CoAsO4 (Imma) was studied in PBEsol, where its B_0 equals 128 GPa.

PtFeTa4 (P4/mcc) was studied in PBEsol, where its B_0 equals 243 GPa.

Within HSE06, ZrSi2C3 (Cm) is found to have a B_0 of 193 GPa.

Within r²SCAN+D3(BJ), In2AlGaSe3Te (Pm) is found to have a B_0 of 26 GPa.

Within PBEsol, NbCo6Al5 (Cmmm) is found to have a B_0 of 194 GPa.

Within SevenNet-0 (machine-learned potential), CsGaO2 (C2/m) is found to have a B_0 of 96 GPa.

Sr3AsSb (Pmmn) was studied in PET-OMAD-S+D3(BJ) (machine-learned potential), where its B_0 equals 38 GPa.

BiMgBaH (P4/nmm) was studied in PBEsol, where its B_0 equals 33 GPa.

HfTiPd4O12 (C2/m) was studied in SevenNet-0 (machine-learned potential), where its B_0 equals 196 GPa.

Within PBEsol, RuCo2Rh3Al6 (Pmm2) is found to have a B_0 of 207 GPa.

In3P2As (Pmn2_1) was studied in PBEsol, where its B_0 equals 63 GPa.

ZnCd2S2Te (P3m1) was studied in Stillinger-Weber (force field), where its B_0 equals 68 GPa.

Within MACE-MPA-0 (machine-learned potential), Ca2ZnNBi (P21/m) (remark: doubtful: it relaxed to a cell whose proportions differ from the given one's by over 8%) is found to have a B_0 of 47 GPa.

Within PBEsol, Ni2TiZrGe2 (P-4m2) is found to have a B_0 of 155 GPa.

Tl3Ti4Ta (Cmmm) was studied in PET-OMat-S (machine-learned potential), where its B_0 equals 113 GPa.

Within HSE06, SnGe2SiSe7S (P1) is found to have a B_0 of 18 GPa.